Calculated properties

## In2Al3As4Sb in Imm2
TASK results
calculated energy gap: 1.56 eV

## Hf2Pt2Co2ZnGa in P-4m2, +1.5% uniaxial strain along [110]
DFT (r2SCAN) results
calculated energy gap: 0.00 eV

## Zn4AlGaO7 in P63/mmc
hybrid DFT (HSE06) results
calculated energy gap: 3.04 eV

## Nb2MoAl in Fm-3m
DFT-PBEsol results
calculated energy gap: 0.00 eV

## HfZrTiO6 in I4mm
sX-LDA results
calculated energy gap: 2.92 eV

## CaZnO2 in Pmmn
HSEsol results
calculated energy gap: 3.93 eV

## Cu2HgGeS2Se2 in Fmm2
v2-sregTM results
calculated energy gap: 0.17 eV

## SrCa4MgSe6 in C2/m
hybrid DFT (HSE06) results
calculated energy gap: 3.13 eV

## Y2Cu3Al in R-3m
optPBE-vdW results
calculated energy gap: 0.00 eV

## LiVSe2 in R3m, +1.5% equibiaxial strain in (0001), other strain components zero
hybrid DFT (HSE06) results
calculated energy gap: 0.68 eV

## Cr2GaN in R3m, spins alternating (11-20) planes
SOGGA results
calculated energy gap: 0.00 eV

## NpSi3 in P4/mmm, +0.8% biaxial strain in the (001) plane
hybrid DFT (HSE06) results
calculated energy gap: 0.00 eV

## BaOsF6 in R-3m, external pressure of 2.5 GPa
hybrid DFT (HSE06) results
calculated energy gap: 2.16 eV

## YVSe4 in I41/a
TASK results
calculated energy gap: 0.59 eV

## Mn2NiO8 in P-3, moments aligned ↑↑↓
LDA+U results
calculated energy gap: 1.27 eV

## Ba2La2O5 in P21/c, -0.75% isotropic strain within the (001) plane
evGW0@r²SCAN results
calculated energy gap: 5.83 eV